Calculated properties

Mn at the coincidence interface of Ru(0001) with N-terminated WC-type TaN(0001) (one solute atom per 1.01 nm², matched at 16:13 surface cells, rotated by 13.9°, TaN strained by 2.2% and 2.2%) was studied in DFT (r2SCAN) (remark: not checked against measurements; an idealized interface, with no sites tried inside the TaN), where its ΔE_seg for the most stable segregation site, bulk Ru substitutional reference (negative = attractive) equals -1.10 eV.